Calculated properties

| Formula | Symmetry | System | Theory | Remark | Result |
|---|---|---|---|---|---|
| aqueous conversion of [La(HO2)(H2O)7]²⁺ (distorted capped square antiprismatic, singlet, ligand bound by 1 O and 1 OH, protonated at coordinated O) to [La(HO2)(H2O)5]²⁺ (capped trigonal prismatic, singlet, ligand bound by 1 O and 1 OH, protonated at coordinated O) | - | balanced by liquid water; ligand, in any protonation state: peroxide | r²SCAN-D4/SMD//B3LYP-D4 with no outer waters | not checked against measurements | change in standard Gibbs free energy at 25 °C 10.8 kJ/mol |
| B1 MgO | - | boron–sodium complex (B_Mg–Na_Mg), charge 0, Cs symmetry, local vibrational mode: the 4th highest of 4 | r2SCAN meta-GGA | its lab check passed, but had no case like this | harmonic vibrational frequency shift on substituting ¹⁰B for the defect's ¹¹B 21.7 cm-1 |
| hydroxylated monoclinic ZrO2(-111), with 4.5 bridging OH per nm² | - | surface O atom (bonded to Zr, and to Zr of the adsorbate; accepting an H bond from O; 0.3 Å above the adsorbate-free surface's top heavy atom) beside the adsorbed product of the step O-H* + ZrCp(NMe2)3 → O-Zr(C5H5)(NMe2)2* + HNMe2, coverage 0.75 per nm² | PBEsol ΔSCF on r²SCAN+rVV10 geometries | its lab check passed, but had no case like this; the product may have lower forms | oxygen 1s ionisation energy referred to the adsorbate-free surface's vacuum level after calibration against a single measured line 534.38 eV; O 1s core-level shift with respect to the substrate line -0.45 eV |
| amorphous Al2O3 on ZnO(11-20) | - | mean line of the regular O atoms inside the ZnO in a stack | r²SCAN ΔSCF on HSE06 geometries | one small model of the interface | E_VBM(ZnO) − ECL(O 1s), calibrated to one measured line 529.12 eV |
| Cu | Fm-3m | solute Ru on the (100) surface, unreconstructed, with the step along [011], on the vicinal (9 -1 1) surface with terraces 11.4 Å wide, one Ru per 7.6 Å of step, relative to Ru in place of a top-layer Cu atom in the terrace's middle | RPBE on rescaled PBEsol geometries | not checked against measurements; relaxed with another moment than this method's | site energy of the solute embedded in the step edge in place of one copper atom 0.10 eV; E_site (solute replacing top-layer Cu at the step foot) -0.40 eV; E_site (solute adatom attached to the step, μ_Cu = E_bulk per atom) 0.63 eV; E_site (solute adatom on the terrace, μ_Cu = E_bulk per atom) 1.15 eV |
| gas-phase reaction SiH2(NEt2)2 + NH3 → SiH(NH2)(NEt2)2 + H2 | - | - | transition-state theory on CCSD(T)//PBE0-D3(BJ) | not checked against measurements; the barrier from the reactants' complex may be much higher | log10(k_obs/s⁻¹) under pseudo-first-order conditions, 100 Pa co-reactant, 200 °C -15.0; log10(k_obs/s⁻¹) under pseudo-first-order conditions, 100 Pa co-reactant, 300 °C -12.1; log10(k_obs/s⁻¹) under pseudo-first-order conditions, 100 Pa co-reactant, 400 °C -10.1 |
| the gas-phase reaction BMe3 → BMe2 + Me | - | - | r²SCAN-D4//PBE0-D3(BJ) | not checked against measurements | bond dissociation enthalpy at 298 K 399.6 kJ/mol |
| tetragonal Ti₂N | P4₂/mnm, tetragonal | copper substitutional on nitrogen (Cu_N), rich limits set by the pure elements or spontaneous vacancies, ignoring other compounds | r2SCAN meta-GGA | not checked against measurements | dissolution energy of Cu from bulk Cu (Ti-rich) 2.82 eV; dissolution energy of Cu from bulk Cu (N-rich) 7.23 eV |
| amorphous SiO2 with 4.1 F per nm² | - | surface Si atom (bonded to 3 O, and to O of the adsorbate; 3.3 Å below the adsorbate-free surface's top heavy atom) beside reacted Hf(OMe)4 (split into C3H9HfO3 (on O) and CH3O (on Si)), coverage 0.69 per nm² | r²SCAN+rVV10 | one small patch, and a learned potential made the glass; the surface is metastable, as it has a lower form; other products may be lower | shortest Si-O bond distance 1.60 Å; maximum bond distance r_max(Si–O) 1.63 Å; length of the Si-O bond to the adsorbed species 1.64 Å |
| silicon (100) surface, 2×1 dimer reconstruction, with one hydrogen atom on each dimer atom | - | (tert-butyl)phosphine adsorbed, 1.18 nm² cell, gas at 10 Pa | transition-state theory on HSE06-D3(BJ)//r²SCAN+rVV10 | not checked against measurements | log₁₀ of the equilibrium fractional surface coverage of the undissociated molecule at 250 °C, reactions excluded -8.5 |
| perovskite SrTiO3 with 3 Ba for Sr in 4 formula units | - | lowest arrangement found, stress-free, space group Pm, pseudocubic axes a ≤ b ≤ c | r²SCAN+rVV10 | not checked against measurements; a lower form of the perovskite cell exists; the cell is polar, so this may be a frozen ferroelectric's response; omits the quantum motion that keeps real SrTiO3 non-polar; includes local shifts around the defects | ionic polarization calculated from formal charges 21.2 μC cm⁻² |
| oxygen-vacancy–nitrogen complex near the interface of an amorphous Al₂O₃ film on amorphous In₃GaZn₂O₈ | - | 0.4 Å into the amorphous Al2O3 from interface 2 | HSE06 hybrid DFT | one site in one model; includes a wider rearrangement of the stack; not checked against measurements | binding energy of N relative to a free N atom (positive if bound), charge state +1 before and after binding 4.03 eV; binding energy of N relative to a free N atom (positive if bound), charge state 0 before and after binding 4.21 eV |